First-principles data

Compound  Theory  Energy relative to the starting structure [eV]
Si: silicon with 1 F, 3 Si and 1 H added, in charge state +2, structure 7f59ad  Ours   (PBEsol)  0.33
SiO2: α-quartz with 1 N and 3 H added, in charge state +1, structure a430e7  Ours   (PBEsol)  -6.30
HfO2: polar orthorhombic HfO2 with 1 La and 2 O added, and 1 Hf removed, in charge state −1, structure 2738e9  Ours   (PBEsol)  0.30
MoSe2: monolayer MoSe2 with 1 F, 1 Mo and 1 O added, and 1 Se removed, structure 5e9f6b  Ours   (PBEsol)  3.41
SiC: 4H-SiC with 1 B and 1 N added, and 1 C removed, structure fa1d60  Ours   (PBEsol)  -1.57
GaN: GaN with 1 C and 1 Mg added, and 2 Ga and 1 N removed, in charge state −2, structure 29b63a  Ours   (PBEsol)  -1.13